DFT-PBEsol gives monoclinic Cd₄ZnSTe₄ (Cm) a hole mass (harmonic mean over directions) of 0.147 m_e.

LDA (VWN) predicts that cubic MgTiRhAl (F4̄3m) has a hole mass (harmonic mean over directions) of 1.028 m_e.

DFT-PBEsol predicts that monoclinic Na₂LaScSeS₃ (Pm) has a hole mass (harmonic mean over directions) of 0.607 m_e, a shear modulus (Hill average) of 27.68 GPa, a Young's modulus (Hill average) of 69.00 GPa, a Poisson's ratio (Hill average) of 0.246 and a longitudinal speed of sound in a polycrystal of 4.743 km/s.

DFT-r2SCAN gives tetragonal In₂S₂Se (I4₁md) (remark: doubtful) a hole mass (harmonic mean over directions) of 0.904 m_e.